Within r²SCAN, La3ScO6 (space group R-3) is found to have a r2SCAN-calculated ε_inf of 4.10.

Within r²SCAN, the (110) face of FeCo₃Al₂ (space group #123) is found to have a work function φ of 4.9 eV.

Within r²SCAN, CaPdIn4 (space group Pmma) (spin-orbit: if heavy) is found to have an α²F-weighted log-average phonon energy from r2SCAN, including any correction for SOC of 8.4 meV, a defect-free London length λL calculated with r2SCAN, including the spin-orbit correction if any of 52 nm, a clean-limit coherence length (r2SCAN, with any SOC correction) of 3600 nm and a λ⟨ω²⟩ (r2SCAN, with any SOC correction) of 49 meV².

Ta3B2 (space group P4/mbm) was studied in the Boltzmann equation for a metal (r²SCAN, scaled by Ziman's formula, with PBEsol's spin-orbit correction), where its phonon-limited resistivity at 77 K from the Ziman formula (r2SCAN, including any spin-orbit correction) equals 1.04 μΩ·cm.

Within r²SCAN+rVV10, GeSi₂S₆ (space group #15) is found to have a V/N of 22 A^3/atom.

The (210) face of antiperovskite Y₃InC was studied in r²SCAN, where its work function φ equals 3.0 eV.

Within HSE, Sc3AlO6 (space group Ia-3) is found to have a theoretical VBM–CBM gap of 4.8 eV.

The (11-20) surface of LuCu4In (space group P63mc) was studied in r²SCAN, where its surface formation energy equals 1.6 J/m2.

delafossite cuprous ferrite (space group #166) (gap: own, wavelength: 248, period: 100, width: 30, height: 150) was studied in r²SCAN+U, with independent particles, where its index of refraction of the film at 248 nm equals 2.26 and its thin-film extinction coefficient (k) at λ = 248 nm equals 1.61.

The (101) face of NdPdBi₂ (space group #129) was studied in r²SCAN+rVV10, where its surface formation energy equals 0.9 J/m2.

Within Boltzmann transport at a constant relaxation time (r²SCAN's bands fitted to HSE06's, with spin-orbit coupling), AgZnInSe₃ (space group #8) (temperature: 900, bands: hse06, doping: 19) is found to have a CRTA Seebeck coefficient α at 900 K for 10¹⁹ cm⁻³ electron doping of -181 μV/K, a m*_cond (10¹⁹ electrons/cm³, 900 K) of 0.15 m₀, an electron Fermi-surface complexity factor (carrier density 10¹⁹ cm⁻³, T = 900 K) of 0.7, a doping-optimized n-type power factor at 900 K for a 10 fs scattering time of 6.3 μW/(cm K²), an n-type PF_max (best axis, 900 K, τ = 10 fs) of 6.8 μW/(cm K²) and an n-type power factor anisotropy at 900 K (best-axis peak over worst-axis value at the same doping) of 1.2.

Within r²SCAN, LiSiON (space group Pca21) is found to have a B0 of 112 GPa.